Calculated properties

- bcc W(110) slab with one C adsorbate atom per surface supercell, A = 114 Å² per surface cell: PBEsol with spin–orbit coupling + Boltzmann transport (remark: the same calculation in r2SCAN missed its lab check) diffuseness 1 - p of electron scattering (share of drift momentum lost, 0 if specular) 0.364, added resistivity times thickness per surface of a thick film (averaged over current directions) 5.74 μΩ cm nm, added resistivity times thickness per surface of a thick film (current along [001]) 6.67 μΩ cm nm, added resistivity times thickness per surface of a thick film (current along [1-10]) 4.80 μΩ cm nm, diffuse-scattering cross-section per defect 33.7 Å², rise in resistivity times thickness over the clean surface's, scaled to one defect per nm² 5.32 μΩ cm nm
- L12 Al3Lu(111) with a flat, clean surface, primitive surface cell: r²SCAN + Boltzmann transport (remark: this method missed its lab check on pure metals) diffuseness 1 - p of electron scattering (share of drift momentum lost, 0 if specular) 0.648, added resistivity times thickness per surface of a thick film 14.23 μΩ cm nm, diffuseness 1 - p of electron scattering (share of drift momentum lost, 0 if specular) (before relaxation) 0.669, added resistivity times thickness per surface of a thick film (if it were fully diffuse) 21.96 μΩ cm nm
- fluorite NiSi2(110) with a flat, clean surface, primitive surface cell: r²SCAN + Boltzmann transport (remark: this method missed its lab check on pure metals) diffuseness 1 - p of electron scattering (share of drift momentum lost, 0 if specular) 0.261, added resistivity times thickness per surface of a thick film (averaged over current directions) 6.74 μΩ cm nm, added resistivity times thickness per surface of a thick film (current along [1-10]) 10.67 μΩ cm nm, added resistivity times thickness per surface of a thick film (current along [001]) 2.76 μΩ cm nm, diffuseness 1 - p of electron scattering (share of drift momentum lost, 0 if specular) (before relaxation) 0.167, added resistivity times thickness per surface of a thick film (if it were fully diffuse) 25.86 μΩ cm nm
- CsCl-type IrAl(110) with an ordered adlayer of one O atom per primitive surface cell, primitive surface mesh: r²SCAN + Boltzmann transport (remark: this method missed its lab check on pure metals; the layer's order was imposed; the layer has no moiré or disorder to scatter from) diffuseness 1 - p of electron scattering (share of drift momentum lost, 0 if specular) 0.364, added resistivity times thickness per surface of a thick film (averaged over current directions) 15.82 μΩ cm nm, added resistivity times thickness per surface of a thick film (current along [001]) 1.40 μΩ cm nm, added resistivity times thickness per surface of a thick film (current along [1-10]) 29.84 μΩ cm nm